formula; space group; theory; remark; E_form [eV atom⁻¹]
monoclinic CN2VZr2; Cm; HSE; doubtful: it includes the strain energy of another functional's geometry; -0.91
LiCuGa2Se3S; P1; GGA-PBEsol; -; -0.71